Computed values

r2SCAN with HSE06 band edges gives antisite sulfur on the chlorine sublattice in AgBiSCl2 in Cmcm (in the growth limit that most favours this defect) a formation energy with Fermi level in mid gap of 0.15 eV.
r2SCAN with HSE06 band edges predicts that fluorine substituting for oxygen in Ag2SeO3 in P2_1/c (4e (0.31, 0.22, 0.81), μi from equilibrium with the host's decomposition phases) has a formation energy with Fermi level in mid gap of 0.78 eV.